Simulation summary

crystal  system  theory  remark  log10 of the forward rate constant in s⁻¹ (200 °C)  log10 of the forward rate constant in s⁻¹ (300 °C)  log10 of the forward rate constant in s⁻¹ (400 °C)
the reaction HCOOH* → COOH* + H* on Ru(10-15) precovered with 5.9 C2H5 per nm²  1.35 nm² cell  harmonic transition-state theory on optB88-vdW//rev-vdW-DF2  the same calculation in rev-vdW-DF2 missed its lab check on clean surfaces' barriers; the layer rearranges into a higher form than its reference, and a lower one may exist; the layer has a lower arrangement that the search missed; the search may have missed a lower arrangement of the layer  5.0  6.3  7.2